Computed values

crystal & symmetry & system & functional & result \\
\hline
CuCo & P-3m1 & - & PET-OMat-S (machine-learned potential) & elastic constant C44 51.67 GPa; highest zone-centre vibration of the computed cell 300.0 cm⁻¹; Poisson's ratio (Hill average) 0.322; longitudinal speed of sound in a polycrystal 5.319 km/s; transverse speed of sound in a polycrystal 2.728 km/s; elastic Debye temperature 405.1 K \\
Ta3NbC4 & I4/mmm & - & PET-MAD-S 1.6 (machine-learned potential) & elastic constant C44 88.16 GPa; Poisson's ratio (Hill average) 0.267; longitudinal speed of sound in a polycrystal 5.858 km/s; transverse speed of sound in a polycrystal 3.301 km/s; elastic Debye temperature 489.5 K \\
HfCu3 & P63/mmc & - & PET-OMat-S (machine-learned potential) & elastic constant C44 31.78 GPa; Poisson's ratio (Hill average) 0.404; longitudinal speed of sound in a polycrystal 3.958 km/s; transverse speed of sound in a polycrystal 1.591 km/s; elastic Debye temperature 219.7 K \\
ReBC & P63mc & - & PET-OMat-S (machine-learned potential) & elastic constant C44 95.67 GPa; Poisson's ratio (Hill average) 0.291; longitudinal speed of sound in a polycrystal 6.737 km/s; transverse speed of sound in a polycrystal 3.655 km/s; elastic Debye temperature 589.1 K \\
Co3Ag2Cu & P3m1 & - & MACE-MPA-0 (machine-learned potential) & elastic constant C44 33.44 GPa; Poisson's ratio (Hill average) 0.333; longitudinal speed of sound in a polycrystal 4.557 km/s; transverse speed of sound in a polycrystal 2.282 km/s; elastic Debye temperature 318.5 K \\
AlGa2N3 & P3m1 & - & MACE-MPA-0 (machine-learned potential) & elastic constant C44 87.46 GPa; Poisson's ratio (Hill average) 0.243; Vickers hardness (empirical estimate) 15.18 GPa; longitudinal speed of sound in a polycrystal 7.622 km/s; transverse speed of sound in a polycrystal 4.443 km/s; elastic Debye temperature 653.3 K \\
Y2ScGaO6 & R3 & - & MACE-MPA-0 (machine-learned potential) & elastic constant C44 59.86 GPa; Poisson's ratio (Hill average) 0.323; longitudinal speed of sound in a polycrystal 6.920 km/s; transverse speed of sound in a polycrystal 3.536 km/s; elastic Debye temperature 502.1 K \\
CdSc2Si2O8 & P-3c1 & - & MACE-MPA-0 (machine-learned potential) & elastic constant C44 19.15 GPa; Poisson's ratio (Hill average) 0.375; longitudinal speed of sound in a polycrystal 5.824 km/s; transverse speed of sound in a polycrystal 2.603 km/s; elastic Debye temperature 357.1 K \\
Pb2SnTiO6 & P4mm & - & MACE-MPA-0 (machine-learned potential) & elastic constant C44 17.84 GPa; Poisson's ratio (Hill average) 0.318; longitudinal speed of sound in a polycrystal 3.936 km/s; transverse speed of sound in a polycrystal 2.033 km/s; elastic Debye temperature 276.0 K \\
Co2AgTi & P-6m2 & - & SevenNet-0 (machine-learned potential) & elastic constant C44 39.99 GPa; Poisson's ratio (Hill average) 0.382; longitudinal speed of sound in a polycrystal 4.797 km/s; transverse speed of sound in a polycrystal 2.100 km/s; elastic Debye temperature 292.9 K \\
SnAs & Fm-3m & on the lattice of SnSb & r2SCAN & elastic constant C44 25.85 GPa; Poisson's ratio (Hill average) 0.128; longitudinal speed of sound in a polycrystal 3.179 km/s; transverse speed of sound in a polycrystal 2.077 km/s; elastic Debye temperature 220.7 K \\
WSiC2 & P-4m2 & - & SevenNet-0 (machine-learned potential) & elastic constant C44 36.30 GPa \\